CuPt-ordered AlGaAs₂ by AM05 => shear sound speed (polycrystalline) 3.081 km s⁻¹, Debye temperature (elastic) 357.2 K
BaCaTi2O6 [Fm-3m], +1.5% biaxial strain in the (111) plane by GGA-PBEsol => strain energy 6.080 meV/atom, average in-plane stress (tensile positive) 5.411 GPa